First-principles data

PBE predicts that orthorhombic Ga3Al3P4As2 in Pmm2 has a hole mass (harmonic mean over directions) of 0.231 m_e. revPBE gives tetragonal tin disulfide in I-42d (+3.6% shear strain between [001] and [110]) a hole mass (harmonic mean over directions) of 0.493 m_e. vdW-DF2 predicts that Sr2BiTaO6 in Pmm2 (at 2 GPa) (remark: doubtful) has a hole mass (harmonic mean over directions) of 1.099 m_e. PBE gives perovskite gadolinium scandate (-3% uniaxial strain along [100]) a hole mass (harmonic mean over directions) of 1.030 m_e, a largest spin moment on one atom of 6.775 μB, an energy relative to the unstrained cell of 8.538 meV/atom and a uniaxial stress, positive in tension of -6.899 GPa. PBEsol gives trigonal Ba3Si6N4O9 in P3 (+3% biaxial strain in the (0001) plane) (remark: doubtful) a hole mass (harmonic mean over directions) of 3.716 m_e. PBEsol gives rutile GeO2 in P42/mnm (+1% biaxial strain in the (001) plane, other dimensions held) a hole mass (harmonic mean over directions) of 1.292 m_e, an energy relative to the unstrained cell of 2.236 meV/atom and a mean in-plane stress, positive in tension of 4.302 GPa. PBEsol predicts that orthorhombic Y3TaO7 in Cmcm (at 4 GPa) has a hole mass (harmonic mean over directions) of 1.764 m_e. PBEsol gives MgGeTi2O6 in R3 (-3% biaxial strain in the (11-20) plane) a hole mass (harmonic mean over directions) of 6.512 m_e, an energy relative to the unstrained cell of 14.80 meV/atom and a mean in-plane stress, positive in tension of -7.353 GPa. PBEsol predicts that monoclinic ScCu2AlO4 in C2/m (remark: doubtful) has a hole mass (harmonic mean over directions) of 5.744 m_e. WC gives 15R-silicon carbide in R3m (+1% uniaxial strain along [0001]) a hole mass (harmonic mean over directions) of 0.715 m_e. Measurements on unstrained SiC (4H, P63mc) find a hole mass of 1 m_e (300 K). PBEsol gives monoclinic SnGeSi2O8 in C2 (+3.6% biaxial strain in the (001) plane) a hole mass (harmonic mean over directions) of 3.528 m_e, an energy relative to the unstrained cell of 3.116 meV/atom and a mean in-plane stress, positive in tension of 1.190 GPa. PBE+D4 predicts that orthorhombic arsenic trioxide in Fdd2 has a hole mass (harmonic mean over directions) of 1.314 m_e. PBE gives a sheet of YCl3 (-0.75% biaxial strain in its plane) a hole mass (harmonic mean over directions) of 1.562 m_e, an energy relative to the unstrained cell of 0.703 meV/atom and a mean in-plane stress, positive in tension of -0.195 N/m. LDA predicts that YSc2InN4 in I4/mmm (remark: doubtful) has a hole mass (harmonic mean over directions) of 0.514 m_e. PBE predicts that monoclinic Ga2B3N3As2 in Cm has a hole mass (harmonic mean over directions) of 0.258 m_e. r2SCAN+D3(BJ) predicts that trigonal Ga4TeSe2S in P3m1 has a hole mass (harmonic mean over directions) of 0.275 m_e. LDA gives trigonal PbSbAsO6 in P-31c (-1.2% biaxial strain in the (0001) plane) a hole mass (harmonic mean over directions) of 0.612 m_e, an energy relative to the unstrained cell of 3.626 meV/atom and a mean in-plane stress, positive in tension of -3.669 GPa. LDA gives orthorhombic Cd2ZnSeTe2 in Imm2 a hole mass (harmonic mean over directions) of 0.131 m_e. optB88-vdW predicts that GeSi9 in I-4m2 has a hole mass (harmonic mean over directions) of 0.215 m_e. PBEsol predicts that orthorhombic silver thiophosphate in Pmn21 has a hole mass (harmonic mean over directions) of 0.772 m_e. r2SCAN+rVV10 gives hexagonal aluminum nitride in P63/mmc a hole mass (harmonic mean over directions) of 1.984 m_e. PBEsol predicts that InGa2AlS6 in Cm (remark: doubtful) has a hole mass (harmonic mean over directions) of 1.122 m_e. vdW-DF-cx predicts that monoclinic Sc4InBN6 in Cm has a hole mass (harmonic mean over directions) of 0.651 m_e. PBE gives hexagonal CaFCl in P63/mmc (+0.75% uniaxial strain along [1-100]) a hole mass (harmonic mean over directions) of 1.401 m_e, an energy relative to the unstrained cell of 0.125 meV/atom and a uniaxial stress, positive in tension of 0.283 GPa.